Computed values

MoO2Br2* → MoOBr2* + O* on Mo(321) by harmonic transition-state theory on r²SCAN+rVV10//rev-vdW-DF2 (remark: the same calculation in rev-vdW-DF2 missed its lab check on barriers; it probably has a faster way to split; further bonds break past the saddle) → log10 of the rate constant of the forward reaction in s⁻¹ at 200 °C 11.0, log10 of the rate constant of the forward reaction in s⁻¹ at 300 °C 11.3, log10 of the rate constant of the forward reaction in s⁻¹ at 400 °C 11.6, log₁₀ of the surface reaction probability per collision from the gas phase at 300 °C 0.0
the reaction Mo(NH2)Br3* → Mo(NH)Br3* + H* on Mo/N-terminated β-Mo2N(001) by harmonic transition-state theory on RPBE//rev-vdW-DF2 → log10 of the rate constant of the forward reaction in s⁻¹ at 200 °C 0.6, log10 of the rate constant of the forward reaction in s⁻¹ at 300 °C 2.8, log10 of the rate constant of the forward reaction in s⁻¹ at 400 °C 4.4